[PBE] monoclinic Al2Ga2AsPSb2 in Pm: formation energy from the elements = -0.25 eV atom⁻¹
[PET-MAD-S 1.6+D3(BJ) (machine-learned potential)] YScN2 in Cm: formation energy from the elements = -2.13 eV atom⁻¹
[PET-OMat-S (machine-learned potential)] rhombohedral InAlAsSb in R3m: formation energy from the elements = -0.17 eV atom⁻¹
[r2SCAN] Al2GeSiO7 in Cm (remark: doubtful: it includes the strain energy of another functional's geometry): formation energy from the elements = -2.81 eV atom⁻¹